Simulation summary

r2SCAN gives GaAlNP [R3m] (at 2.5 GPa) a frequency of the lowest Γ-point optical mode (negative values denote imaginary frequencies) of 130.3 cm⁻¹.
SevenNet-l3i5 (machine-learned potential) gives Ti4NbN5 [C2/m] a frequency of the lowest Γ-point optical mode (negative values denote imaginary frequencies) of 131.2 cm⁻¹.
rev-vdW-DF2 predicts that CdCl2 [R-3m] (+1.5% shear strain between [1-100] and [0001]) has a frequency of the lowest Γ-point optical mode (negative values denote imaginary frequencies) of 126.3 cm⁻¹.
vdW-DF-C09 predicts that TaP [P-6m2] (keeping the MoP lattice) has a frequency of the lowest Γ-point optical mode (negative values denote imaginary frequencies) of 416.7 cm⁻¹.
PBE gives Ga2PAs [P3m1] a frequency of the lowest Γ-point optical mode (negative values denote imaginary frequencies) of 65.54 cm⁻¹.
MACE-MPA-0+D3(BJ) (machine-learned potential) predicts that BaPbHf2O6 [Pmm2] has a frequency of the lowest Γ-point optical mode (negative values denote imaginary frequencies) of 28.24 cm⁻¹.
PBE predicts that InAlPSb [Pmm2] has a frequency of the lowest Γ-point optical mode (negative values denote imaginary frequencies) of 65.25 cm⁻¹.
PET-OMAD-S (machine-learned potential) predicts that In4AlP5 [R3m] has a frequency of the lowest Γ-point optical mode (negative values denote imaginary frequencies) of 39.65 cm⁻¹.
When AlN (P63mc) is measured, the electronic permittivity is 4.6. r2SCAN+D3(BJ)-ATM predicts that wurtzite AlN [P63mc] has a frequency of the lowest Γ-point optical mode (negative values denote imaginary frequencies) of 249.4 cm⁻¹ and a mean clamped-ion dielectric constant of 4.190.
PBEsol predicts that NbAl2 [I4/mmm] (at 3 GPa) has a frequency of the lowest Γ-point optical mode (negative values denote imaginary frequencies) of 235.3 cm⁻¹.
PET-OMat-S (machine-learned potential) gives AlGa2PAs2 [Imm2] a frequency of the lowest Γ-point optical mode (negative values denote imaginary frequencies) of 75.61 cm⁻¹.
PBEsol gives MoTiN2 [P-6m2] a frequency of the lowest Γ-point optical mode (negative values denote imaginary frequencies) of 180.6 cm⁻¹.
MACE-MPA-0 (machine-learned potential) gives Cd5HgTe6 [P-3m1] a frequency of the lowest Γ-point optical mode (negative values denote imaginary frequencies) of -34.76 cm⁻¹.
SevenNet-l3i5 (machine-learned potential) gives chalcopyrite CuGaSe2 (pressurized to 2 GPa) a frequency of the lowest Γ-point optical mode (negative values denote imaginary frequencies) of 56.46 cm⁻¹.
MACE-MPA-0 (machine-learned potential) gives CuAl5 [P-3m1] a frequency of the lowest Γ-point optical mode (negative values denote imaginary frequencies) of 13.39 cm⁻¹.
LDA predicts that TiNbSi2 [Pmmm] (-3% [010] uniaxial strain) has a frequency of the lowest Γ-point optical mode (negative values denote imaginary frequencies) of -69.09 cm⁻¹.
LDA predicts that Ta3VO10 [Pm] has a frequency of the lowest Γ-point optical mode (negative values denote imaginary frequencies) of -246.9 cm⁻¹.
PET-MAD-S 1.6 (machine-learned potential) predicts that PbGeSi4 [Imm2] has a frequency of the lowest Γ-point optical mode (negative values denote imaginary frequencies) of 65.84 cm⁻¹.
PBE predicts that MgHfO3 [I4/mcm] has a frequency of the lowest Γ-point optical mode (negative values denote imaginary frequencies) of -275.7 cm⁻¹.
MACE-MPA-0 (machine-learned potential) gives Zr2GaBiTe2 [P-4m2] a frequency of the lowest Γ-point optical mode (negative values denote imaginary frequencies) of 65.89 cm⁻¹.
PBE+D3(BJ) predicts that Ca2O [R-3m] (on the lattice of Ca2N) has a frequency of the lowest Γ-point optical mode (negative values denote imaginary frequencies) of 97.77 cm⁻¹.
In the lab, unstrained SiO2 (quartz (amethyst), P3121) shows a size of the birefringence of 0.009 (single crystal). In the lab, unstrained SiO2 (quartz, P3121) shows a refractive index of 1.543 (single crystal, at 755 nm). In the lab, unstrained SiO2 (α-quartz, P3121) shows an electronic permittivity of 2.4. LDA gives SiO2 [P3121] (+1.2% biaxial strain in the (0001) plane) a frequency of the lowest Γ-point optical mode (negative values denote imaginary frequencies) of 125.1 cm⁻¹, a mean clamped-ion dielectric constant of 2.499, a directionally averaged long-wavelength refractive index of 1.581 and a n_e − n_o of 0.007.
PET-OMat-S (machine-learned potential) predicts that HfNb2TiC4 [R3m] has a frequency of the lowest Γ-point optical mode (negative values denote imaginary frequencies) of 107.3 cm⁻¹.
SevenNet-0 (machine-learned potential) predicts that Sn3Zr2TiO9 [Amm2] has a frequency of the lowest Γ-point optical mode (negative values denote imaginary frequencies) of -132.9 cm⁻¹.
PET-MAD-S 1.6 (machine-learned potential) gives TlY2CuS4 [Cmcm] a frequency of the lowest Γ-point optical mode (negative values denote imaginary frequencies) of 32.70 cm⁻¹.
GFN1-xTB (tight binding) gives GeSi5 [P3m1] (at 1 GPa) a frequency of the lowest Γ-point optical mode (negative values denote imaginary frequencies) of 71.16 cm⁻¹.
PBE gives ScBiAl2O6 [R3] (+1.6% uniaxial strain along [0001], other dimensions held) a frequency of the lowest Γ-point optical mode (negative values denote imaginary frequencies) of 129.2 cm⁻¹, a mean clamped-ion dielectric constant of 5.193, a directionally averaged long-wavelength refractive index of 2.279 and a n_e − n_o of -0.025.
r2SCAN+D3(BJ) gives GaCu2InO4 [P-3m1] a frequency of the lowest Γ-point optical mode (negative values denote imaginary frequencies) of 43.07 cm⁻¹.
PET-OMat-S (machine-learned potential) predicts that Au3In [Fm-3m] has a frequency of the lowest Γ-point optical mode (negative values denote imaginary frequencies) of 73.47 cm⁻¹.
PET-OMat-S+D3(BJ) (machine-learned potential) predicts that hexagonal WSi2 [P6422] has a frequency of the lowest Γ-point optical mode (negative values denote imaginary frequencies) of 145.5 cm⁻¹.
PET-MAD-S 1.6 (machine-learned potential) gives In3B5As8 [Pm] a frequency of the lowest Γ-point optical mode (negative values denote imaginary frequencies) of 46.32 cm⁻¹.
r2SCAN gives anatase HfO2 ((001) in-plane biaxial strain of +1%) a frequency of the lowest Γ-point optical mode (negative values denote imaginary frequencies) of 117.6 cm⁻¹.